compound	space group	system	method	remark	result
bare W(110)	-	surface W atom (bonded to 10 W, and to O of the adsorbate; level with the adsorbate-free surface's top heavy atom; one of 2 alike) beside reacted MoOCl4 (split into Cl2Mo (on W), O (on W) and 2 × Cl (on W)), coverage 0.88 per nm²	r²SCAN on r²SCAN+rVV10 geometries	other products may be lower	Bader charge on W in the ground state 0.32 e; final-state partial charge on W from Bader analysis, including the charge of the core hole -0.23 e; range of initial-state W 4f7/2 core-level shifts among like atoms (max − min) 0.09 eV
2H-WSe2	P63/mmc	vacancy of Se, 2H polytype, at the measured lattice, charge 0	r2SCAN	the vacancy's electrons may be shared out unevenly	mean Bader charge per atom for 3 W atoms lying 2.5 Å from the defect center 0.92 e; mean Bader charge per atom for 6 Se atoms lying 3.2 Å from the defect center -0.56 e; atoms-in-molecules (AIM) charge of one selenium atom 3.5 Å from the defect's center -0.53 e; mean Bader charge per atom for 3 Se atoms lying 3.7 Å from the defect center -0.54 e; mean Bader charge per atom for 3 W atoms lying 4.1 Å from the defect center 1.08 e; mean Bader charge per atom for 6 Se atoms lying 4.7 Å from the defect center -0.52 e
α-cristobalite SiO2(101) with 4.9 Si-CH3 per nm²	-	W atom (in F5W; bonded to 5 F, and to C of the surface) of reacted WF6 (split into CH3F5W (with CH3 from the slab, with no bond to the surface) and F (on Si)), coverage 0.61 per nm²	r²SCAN on r²SCAN+rVV10 geometries	other products may be lower	Bader charge on W in the ground state 3.10 e
bare Ir(111)	-	W atom (bonded to 6 C) of intact adsorbed W(CO)6, coverage 0.98 per nm²	r²SCAN on r²SCAN+rVV10 geometries	at best metastable, as a reacted form is lower	Bader charge on W in the ground state 1.60 e; final-state partial charge on W from Bader analysis, including the charge of the core hole 1.29 e; adsorbate's uptake of Bader electrons in response to core ionisation (overstates the charge transfer) 0.87
cubic titanium carbide (TiC)	#225	W diffusion by exchange with a vacancy, on Ti's site, paired with a vacancy of Ti	r2SCAN	-	Bader charge on W in the most stable configuration 1.56 e; magnetic moment of W in the lowest-energy state 0.0 μ_B; ground-state relaxation volume -0.8 Å³; nearest tungsten-carbon separation in the lowest-energy state 1.97 Å
cubic scandium trialuminide (Al₃Sc)	#221	W_Al at the (111) APB, with a shift of 1/2[1-10]	r²SCAN (VASP)	-	Q_Bader(W), site nearest the fault plane -2.3 e; d_min(W–Al) at the site closest to the fault plane 2.772 Å; distance of the W atom from its nominal position when occupying the site nearest the fault plane 0.06 Å; tungsten Bader net charge away from the fault (bulk-like site) -2.1 e; distance from W to its nearest Al neighbor in the bulk-like region far from the fault 2.790 Å; W off-site displacement (far from the fault plane) 0.00 Å
CoSi₂(111) (bare, Si-Co-Si termination)	-	W atom (in F5W; bonded to 5 F, and to Co of the surface) of reacted WF6 (split into F5W (on Co and Si) and F (on Si)), coverage 0.91 per nm²	r²SCAN on r²SCAN+rVV10 geometries	other products may be lower	Bader charge on W in the ground state 2.31 e; final-state partial charge on W from Bader analysis, including the charge of the core hole 1.92 e; adsorbate's uptake of Bader electrons in response to core ionisation (overstates the charge transfer) 1.24
single W atom on freestanding h-BN monolayer with a 21.8° tilt grain boundary of pentagon-heptagon (5-7) pairs containing B-B bonds	-	where it lands from below	r²SCAN+rVV10	-	QTAIM charge of W 0.26 e; Hirshfeld atomic spin moment, W 5.09 μ_B; N↑ − N↓ 6 μ_B; shortest W-B distance 2.50 Å
single W atom on freestanding 1H-WS₂ monolayer with one S vacancy in the top S layer	-	where it lands from below	r²SCAN+rVV10	-	QTAIM charge of W 0.98 e; Hirshfeld atomic spin moment, W 0.00 μ_B; N↑ − N↓ 0 μ_B; shortest W-S distance 2.28 Å; shortest W-W distance 2.35 Å
a-SiO₂ between two W(110) contacts (1.8 extra O/nm²)	-	W atom (bonded to 1 O at 1.91 Å and 10 W at 2.70 to 3.30 Å; in the electrode's outer plane) in a stack	r2SCAN	one small model of the interface; the stack has a lower, rebuilt form	Bader charge on W in the ground state 0.54 e